First-principles data

Ca₂SCl₂ in R3̄m, no. 166 by AFQMC -> cohesive energy 4.494 eV/atom
delafossite copper aluminum dioxide in R3̄m, no. 166 by AFQMC -> cohesive energy 5.532 eV/atom
sellaite (magnesium difluoride) by AFQMC -> cohesive energy 4.995 eV/atom [experimental value: cohesive energy = 5.08 eV per atom]
AlSiO₃ in P3̄1m, no. 162 by AFQMC -> cohesive energy 6.313 eV/atom